Simulation summary

1. bare Ge(100), with buckled dimers (p(2×2)), O atom (bonded to C and Si, and to Ge of the surface) of intact adsorbed SiMe3(OMe), coverage 0.78 per nm²: PBEsol ΔSCF on r2SCAN+rVV10 geometries (remark: not checked against measurements) core-level O 1s binding-energy shift (relative to O bonded to C and Si in gaseous SiMe3(OMe)) 0.22 eV
2. rearranged form of amorphous Al2O3 with F, recoil ejection of AlF2 from the surface, kick along the outward normal to the group AlF2 as a whole with ligands that it shared with its neighbours, which has 4 Al-O and 2 F-Al bonds to the surface and whose Al lies 2.99 Å below the highest atom, 1.11 nm² cell at 0 K, one trajectory after a recoil of 22.45 eV: r2SCAN molecular dynamics (remark: a learned potential made the glass) maximum pull-back force F_max(AlF2) 6.72 eV/Å, AlF2 rise at max. force 0.890 angstrom, emission angle θ with respect to the surface normal as the AlF2 comes clear 27 degrees, lateral KE of the ejected AlF2 as it comes clear 0.89 eV, ro-vibrational KE of AlF2 upon detachment from the surface 0.81 eV, slab KE as the AlF2 fragment clears the surface 2.47 eV
3. OH/H-terminated Si(100)-(2×1) (one of each per dimer, all OH on the same side of the dimer row), reaction O-H* + Ti(NMe2)4 → O-Ti(NMe2)3* + HNMe2 (first ligand exchange), A_cell = 1.18 nm²: r2SCAN+rVV10 (remark: its k-points omit Γ, so the gap may be too wide) lowest unoccupied energy level of the product slab with respect to vacuum, without any gaseous by-product -2.79 eV
4. gas-phase ligand exchange Cu(iPr-amd) + SiH3N(CH3)2 → Cu(N(CH3)2) + SiH3N(C(CH3)(NCH(CH3)2))(CH(CH3)2), iPr-amd: N,N'-diisopropylacetamidinate: ωB97X-D3(BJ) entropy change of the reaction at 298 K and 1 bar -2.9 J/(mol K)
5. the reactant complex of the gas-phase oxidative addition Rh(hfac)(CO) + CH3OH → RhH(CH3O)(hfac)(CO), singlet; hfac: hexafluoroacetylacetonate: PBE0-D3(BJ)//ωB97X-D3(BJ) (remark: not checked against measurements) H_rel (298 K, separated reactants as zero) -120.1 kJ mol⁻¹
6. amorphous In2O3, O atom (bonded to 4 In; 3.19 Å from the defect) at an O vacancy holding one H (charge +1; as H on metal; the missing O was bonded to 4 In; nearest metals In at 2.0 Å, In at 2.1 Å, In at 2.2 Å, In at 2.9 Å and In at 3.5 Å): r²SCAN (remark: such values missed their lab check; a learned potential made the glass) ¹⁷O NMR quadrupolar coupling parameter C_Q 5.40 MHz, asymmetry η_Q of the quadrupole coupling tensor 0.32
7. gas-phase reaction Ir(hfac)(CO)2 + CH3OH → Ir(CH3O)(CO)2 + Hhfac, Hhfac: hexafluoroacetylacetone (enol), hfac: hexafluoroacetylacetonate: ωB97X-D3(BJ) length of the newly formed Ir–O bond in the first product 1.88 angstrom, BO_Mayer(Ir–O) of the new bond in product 1 0.92, q_Ir (Hirshfeld, product 1) 0.15 e, length of the newly formed H–O bond in the second product 0.99 angstrom, Mayer bond index for the H-O bond formed in the second product 0.88
8. MoN in Pnma, diffusion of interstitial phosphorus, kick-out ground state (P substituting for N, the N ejected), highest-energy transition state for 2D diffusion within the (100) plane, 1 N neighbours of P, N atoms pushed off their sites: r²SCAN (remark: rough, from a coarse k-mesh) relaxation volume ΔV_rel 18.3 Å^3
9. non-crystalline In–Ga–Zn oxide with [In]:[Ga]:[Zn] = 10:1:1, O atom (bonded to 4 In at 2.10 to 2.29 Å), quenched structure 7, no defects: r²SCAN (remark: such values missed their lab check; a learned potential made the glass) ¹⁷O NMR quadrupolar coupling parameter C_Q 1.62 MHz, asymmetry η_Q of the quadrupole coupling tensor 0.79
10. fluorinated m-HfO2(-111), F areal density 18.3 × 10¹⁴ cm⁻², etch step *HfF4 + *O + HF(g) + HF(g) → *HfF4-F + *O-H + HF(g) (HF splitting its H-F bond over HfF4 and O, with a second HF as the proton's relay), Hf site with initial d(Hf–O) = 1.96, 1.98, 2.22 Å and d(Hf–F) = 2.01, 2.05, 2.14, 2.34 Å, 1.31 nm² supercell: r2SCAN+rVV10 (remark: not checked against measurements; the product is barely a minimum; the surface is metastable, as it has a lower form) final-state energy before desorption, relative to the separated reactants -0.13 eV
11. non-crystalline In–Ga–Zn oxide with [In]:[Ga]:[Zn] = 1:3:6, Ga atom (bonded to 4 O; 3.32 Å from the defect) at an O vacancy holding one H (charge -1; as H on metal; the missing O was bonded to 1 Ga and 3 Zn; nearest metals Zn at 1.5 Å, Ga at 1.7 Å, Zn at 2.0 Å, Zn at 2.3 Å and Ga at 3.4 Å): LAK on r2SCAN geometries (remark: such values missed their lab check; a learned potential made the glass; metals trap two of the electrons, and in HSE06 such forms are almost never as stable as charge +1) ⁷¹Ga quadrupole coupling constant (C_Q) -12.4 MHz
12. pristine Mo(110) slab, band of the symmetric Mo-C stretch of C bonded to three Mo and O (one mode per cell) at the reacting site after the step CoCp(CO)2 → Co(C5H5)(CO)* + CO*, 1.1 nm² per periodic cell: rev-vdW-DF2 (remark: the product may have lower forms) mean length of the bonds involved in the stretch 2.092 angstrom
13. isolated Pd adatom at the A-type step (square microfacet) of Ti(0001): GGA-PBEsol (remark: the same calculation in r2SCAN+rVV10 missed its lab check on barriers) upper-terrace surface diffusion activation energy, hop mechanism 0.234 eV, migration barrier along the step bottom, by hopping 0.246 eV, step-down diffusion barrier via the hopping mechanism, relative to the upper-edge site 1.240 eV, ES barrier for descent by hopping, E_saddle(step) − E_saddle(terrace) 1.092 eV
14. cubic GaAs, gallium antisite on the arsenic site complexed with a substitutional silicon impurity at the arsenic site, charge +1, spin 1, about Cs symmetry, nucleus: As with 4 Ga at 2.43 to 2.47 Å, 4.11 Å from the atom with the most spin, mean of 2 alike: DD-PBE0 on HSE06 geometries (remark: the ground state is unsure; the isotropic part lacks core polarization) Fermi contact hyperfine constant of ⁷⁵As 8.75 MHz, ⁷⁵As dipolar hyperfine coupling A_dip (A∥ = A_iso + 2A_dip) 9.19 MHz
15. [Ge(C2O4)2(OH)(H2O)]− in water, octahedral, singlet, ligand bound by 4 carboxyl O; ligand, in any protonation state: oxalate: B3LYP-D4/C-PCM with 12 explicit outer waters ⟨r(Ge–O_carboxyl)⟩ 1.934 angstrom, mean Ge–O(hydroxo) distance 1.814 angstrom, average Ge–O_w bond distance 1.900 angstrom, number of solute–H···OH₂ hydrogen bonds to the outer waters 3, total number of HBs accepted from the outer solvating waters 8
16. attack of the F⁻ ion on Si(SiH3)3–Br (a cluster mimicking halogen-etched silicon) with Si–Br bond cleavage under aqueous conditions, 1 extra explicit H2O, 1 M etchant, associative mechanism: LC-ωPBE-D3(BJ)/SMD//B3LYP-D4 (remark: this method missed its lab check; no saddle was found, so a constrained structure stands in for it; with so few waters the separated reactants lie too high, so the etchant seems too reactive) Gibbs free energy of TS2 (Si–Br bond cleavage) relative to the separated reactants at 25 °C -63.9 kJ mol⁻¹
17. pristine copper (111) substrate, adsorbed product of the step NMe2* → NMe* + CH3* (earlier: NMe2 is adsorbed alone), coverage 1.14 × 10¹⁴ cm⁻²: r2SCAN on r2SCAN+rVV10 geometries (remark: the product may have lower forms) electron work function (EWF) with adsorbate 4.24 eV
18. the reaction Si3H8* → SiH3SiH2* + SiH3* on Si-terminated C54-TiSi2(111) precovered with 3.7 N(CH3)2 per nm², 1.36 nm² cell: harmonic transition-state theory on optB88-vdW//rev-vdW-DF2 (remark: the same calculation in rev-vdW-DF2 missed its lab check on clean surfaces' barriers; the layer rearranges into a higher form than its reference, and a lower one may exist; a lower path, on which other bonds change too, may exist) log10 of the reverse rate constant in s⁻¹ at 300 °C, per site at unit coverages 1.1
19. In-substituted polar orthorhombic HfO2 with In on 6.25% of cation sites and 1.56% of the O sites vacant to compensate it, (001) film, +2% biaxial strain, Hf30In2O63 SQS cell, homogeneous polarization switching with polar and spacer layers interchanged: GGA-PBEsol (remark: not checked against measurements) ferroelectric switching energy barrier 21.2 meV per formula unit, energy offset of the reversed-polarization state from the starting state, without dopant migration 3.6 meV per formula unit, P_s = ΔP/2 along the c axis 44.3 μC/cm2
20. bare tetragonal SrTiO3(001), SrO-ended, ordered monolayer of the alcohol C10H5F17O (R-OH → RO* + H*, R = 1H,1H,2H,2H-perfluorodecyl, H* on a surface anion), 3.3 molecules per nm², 1 per cell: r2SCAN+rVV10 on rev-vdW-DF2 geometries (remark: not checked against measurements) ΔE_rxn per molecule (vs uncoated surface + gas, negative if favourable) -2.26 eV
21. amorphous In-Ga-Zn oxide (In:Ga:Zn = 1:1:4), O atom (of a hydroxyl; neighbours Zn at 2.07 Å (which has 5 O), In at 2.25 Å (4 O), In at 2.27 Å (6 O); H at 0.984 Å; 0.98 Å from the defect) at an O vacancy holding two H (charge +2; as one H on metal and a hydroxyl; the missing O was bonded to 2 In and 2 Zn; nearest metals In at 1.9 Å, Zn at 2.1 Å, Zn at 2.2 Å, Ga at 3.1 Å and In at 3.2 Å): HSE06 on r2SCAN geometries (remark: such values missed their lab check; a learned potential made the glass) ¹⁷O NMR quadrupolar coupling parameter C_Q -4.59 MHz, asymmetry η_Q of the quadrupole coupling tensor 0.65
22. reaction Ru(CH2CHCHCH2)(PhEt)* + O* → Ru(cyclo[C(CHCH3)CHCHCHCHCH])(CH2CHCHCH2)* + OH* on Ru(0001) precovered with 7.5 O per nm², 1.59 nm² cell, PhEt: ethylbenzene: harmonic transition-state theory on RPBE//rev-vdW-DF2 (remark: an adsorbate's ring lies on the surface, and has nearly left its metal; an adsorbed state may be short-lived; the barrier may be far too high, as the path may not begin at the reactant's lowest pose; the barrier may be too low, as DFT didn't follow the whole path; may be too fast, as any rise to the separated fragments isn't counted) lg(k_f/s⁻¹) at 200 °C, site-normalised, unit coverages -3.4, lg(k_f/s⁻¹) at 300 °C, site-normalised, unit coverages -0.6, lg(k_f/s⁻¹) at 400 °C, site-normalised, unit coverages 1.4
23. WCl5 on bare wurtzite-structured ZnO(10-10), not dissociated, surface concentration 0.75E14 cm-2: HSE06-D3//r2SCAN+rVV10 (remark: not checked against measurements; a bond of the surface opens) E_ad (negative values indicate attraction to the surface) -3.93 eV
24. α-cristobalite SiO2 (101) with silanol number α_OH = 4.9 nm⁻² (single silanols), surface O atom (bonded to Si, and to Mn of the adsorbate; accepting an H bond from O; 0.4 Å below the adsorbate-free surface's top heavy atom) beside the adsorbed product of the step O-H* + Mn(EtCp)2 → O-Mn(EtCp)* + EtCpH, coverage 0.61 × 10¹⁴ cm⁻²: r2SCAN ΔSCF on r2SCAN+rVV10 geometries (remark: its lab check passed, but had no case like this; the product may have lower forms) E_B(O 1s) (adsorbate-free surface E_vac = 0, calibrated to one experimental line) 536.19 eV, ΔBE(O 1s) vs. the substrate peak -1.79 eV, initial-state O 1s chemical shift referenced to the substrate signal -1.12 eV, final-state relaxation term in BE(O 1s) − BE(substrate O 1s) -0.67 eV
25. gas-phase conversion of Si(CH3)2(OCH3)2 to Si(CH3)(OCH3)3 via protonolysis by CH3OH with release of CH4: CCSD(T)//ωB97X-D3(BJ) Δ_rH(298 K) -118.1 kJ mol⁻¹
26. 4H-SiC, gold interstitial, 4H polytype, charge 0, spin 1/2, about C1 symmetry, nucleus: Si with 2 C at 1.79 to 1.83 Å, 1 Au at 2.15 Å and 2 Si at 2.45 to 2.49 Å, with the most spin: PBEsol on HSE06 geometries (remark: this charge is never the stable one) net spin within the atom's Voronoi cell 0.311 electrons
27. cubic Y2O3 in Ia-3, Fe on Y's site, on the Y site with 6 O neighbours at a mean 2.28 Å, net spin 4 μB at charge -1 and 3 μB at charge -2, in a metastable form at charge -1: DD-r2SCAN (remark: a lower electronic state was found; such values missed their lab check) Franck-Condon photoionization energy for electron release from charge -2 2.18 eV
28. TaSi2 in P6222, Re migration by the vacancy mechanism, on Ta's site, paired with a vacancy of Ta: optB86b-vdW on r2SCAN geometries (remark: not checked against measurements; an upper bound; activation energies built on it missed their lab check) migration energy along [001] 5.62 eV, upper-bound activation energy for migration in three dimensions 5.81 eV, highest transition-state energy among the impurity hops, referenced to the ground-state impurity–vacancy complex 5.37 eV
29. non-crystalline In–Ga–Zn oxide with [In]:[Ga]:[Zn] = 4:1:1, In atom (with a share of the trapped electrons; neighbours O at 2.12, 2.32, 2.41, 2.41, 2.53 and 2.64 Å; nearest metal In at 2.87 Å; 2.83 Å from the defect) at interstitial H (charge -1; as a hydroxyl; nearest metals In at 2.5 Å, In at 2.5 Å, Zn at 2.5 Å, In at 2.8 Å and In at 3.0 Å): HSE06 ΔSCF on r2SCAN geometries (remark: not checked against measurements; a learned potential made the glass; metals trap two of the electrons, and in HSE06 such forms are almost never as stable as charge +1; includes a lasting rearrangement of the glass; without the cell's charged background, about 0.2 eV higher per unit of positive charge) ΔE_B(In 3d) with respect to the pristine-film In average 0.03 eV
30. non-crystalline In–Ga–Zn oxide with [In]:[Ga]:[Zn] = 2:3:1, O atom (bonded to 2 In and 1 Ga; 2.43 Å from the defect) at interstitial H (charge -1; as H on metal; nearest metals In at 1.8 Å, Ga at 1.9 Å, In at 2.5 Å, Zn at 2.6 Å and In at 3.2 Å): HSE06 on r2SCAN geometries (remark: such values missed their lab check; a learned potential made the glass; usually not the lowest form at this charge) ¹⁷O NMR quadrupolar coupling parameter C_Q 5.14 MHz
31. bare zinc-blende ZnS(110), C atom (bonded to 2 C and N) of intact adsorbed aniline, coverage 0.82 per nm²: r2SCAN ΔSCF on r2SCAN+rVV10 geometries (remark: its lab check passed, but had no case like this) E_B(C 1s) (adsorbate-free surface E_vac = 0, calibrated to one experimental line) 291.34 eV
32. N-vacancy defect near the interface between Si3N4 and Si(111), 3-coordinated site (all Si) in amorphous Si3N4, 5.4 Å away from interface 1: r²SCAN (remark: one site in one model; the defect moves or rebonds away from this site; the same calculation in HSE06 missed its lab check) spacing of the (q/q−1) and (q+1/q) charge transition levels, U_eff = ε(q/q−1) − ε(q+1/q), at q = 0 -1.42 eV